* tetragonal Pd (I4/mmm), neutral B interstitial (B_{i}), 27-atom supercell at +1% equibiaxial strain parallel to (001), pure elements as reservoirs: PET-OMAD-S (machine-learned potential) ΔEf -1.0 eV